First-principles data

Ag2ZnSn (P4/mmm, no. 123)
functional: r2SCAN meta-GGA
atomic volume: 18.5 Å^3/atom

NbSiP (P4/nmm)
functional: r2SCAN meta-GGA
atomic volume: 15.2 Å^3/atom